{"formula": "bare Ru(0001) surface", "case": "(cyclopentadienyl)tris(dimethylamido)hafnium adsorbed on a full inhibitor layer of aniline (bound by aniline → C6H6N* + ½ H2; 1.9 per nm²), 1.57 nm² periodic slab model", "xc": "r2SCAN+rVV10", "shortest H–Ru distance between the molecule and the surface (H in the molecule, Ru in the surface) [Å]": 2.74, "vertical position of the precursor's Hf atom relative to the topmost non-hydrogen atom of the unperturbed layer, positive above [Å]": 3.3, "net Bader charge of the adsorbed molecule [e]": -0.03}